Calculated properties

According to r2SCAN+rVV10 with HSE06 band edges, cubic KCl(100) on top of trigonal CaMg₂Sb₂(101̄1) has a band offset VBM(film) − VBM(substrate) of -4.83 eV and a band offset CBM(film) − CBM(substrate) of 0.587 eV. At the r2SCAN+rVV10 level, hexagonal Nb₂AlC(0001)/tetragonal Ga₂AsP(112) [zincblende (110)] shows a shortest nearest-neighbor distance across the interface of 2.50 Å and an interface dipole of 0.278 eV. According to r2SCAN+rVV10, hexagonal Hf(101̄0)/tetragonal Ba₂HfS₄(001) (remark: this method failed a lab check: work of separation) has a W_sep of 1.72 J m-2. According to r2SCAN+rVV10, rhombohedral InF₃(101̄4)/tetragonal CuGaS₂(110), coincidence cell 2 has a W_sep of 1.03 J m-2, a shortest nearest-neighbor distance across the interface of 1.86 Å and an interface dipole of 1.45 eV. According to r2SCAN+rVV10, TiN(001) on top of ZrO₂(100) (polar orthorhombic hafnia type) has an interfacial distance of 1.88 Å. At the a dielectric-dependent hybrid + SOC level, La0.5Bi0.5Ga0.5Y0.5O3/LaGa0.5Y0.5O3 on KTaO3(001) shows a band offset VBM(first layer) − VBM(second layer) of 0.748 eV, a theoretical energy gap of the first layer of 3.93 eV and a theoretical energy gap of the second layer of 6.77 eV. According to r2SCAN+rVV10, W₀.₇₅Mo₀.₂₅Se₂/ZrSSe bilayer has a binding energy per unit area of 15.7 meV/Å^2, an interlayer distance of 3.48 Å and an interface dipole of -0.106 eV. At the r2SCAN+rVV10 level, α-W(110)/cubic LaRu₂(110) shows a W_sep of 5.01 J m-2, a shortest nearest-neighbor distance across the interface of 2.46 Å and a work function difference (film minus the substrate) of 1.39 eV.